Computed values

fluorite-type nickel disilicide was studied in RPBE, where its density of states within about 0.2 eV of the Fermi energy equals 0.294 states/eV per atom and its average Fermi velocity equals 6.550 10⁵ m/s.
Nb2Ta2AsP3 in Cm was studied in r2SCAN meta-GGA, where its lattice parameter a equals 11.99 Å, its length of lattice vector b equals 3.368 Å, its unit-cell parameter c equals 6.700 Å and its interaxial angle β in the conventional cell equals 106.2 deg.
Neutral V_Ge (site 1 of 2) in SnGe2S3 in P3m1 (24-site supercell, all Δμ = 0 relative to the elemental phases) was studied in PET-OMAD-S (machine-learned potential), where its defect formation enthalpy ΔHf equals 0.31 eV.
Within r2SCAN meta-GGA, the (001) surface of Ta6Mo in C2/m (7.2 Å film) is found to have a density of states within about 0.2 eV of the Fermi energy of 0.979 states/eV per atom.